- extra hydrogen atom in an interstitial position near the (001) Si/SiO2 boundary (atomistic model 3), 5.6 Å into the amorphous SiO2 from interface 1, bonded to 1 O at charge +1, bonded to 1 Si at charge -1: hybrid DFT (HSE06) (remark: one site in one model; its depth differs with its charge; this method missed its lab check) +1/-1 CTL with respect to the VBM of Si 1.00 eV, trap level depth Ec − Et for the +1/-1 transition, relative to Ec of silicon 0.12 eV, Fermi level above the amorphous SiO2 VBM at which charge states +1 and -1 have equal formation energy 4.77 eV, energy from the +1/-1 transition level up to the amorphous SiO2 CBM 2.70 eV
- undercoordinated Si atom with a dangling bond and bonds to one O and two Si near the dielectric-semiconductor interface in model 2 of the HfO2/SiO2/Si(001) stack, 0.6 Å into the Si from interface 1, the upper (001) face of Si against SiO2: DFT (r2SCAN) (remark: one site in one model; one charge is only metastable; the same calculation in HSE06 failed its lab check) +1/0 CTL with respect to the VBM of Si -0.03 eV, 0/-1 CTL with respect to the VBM of Si 0.84 eV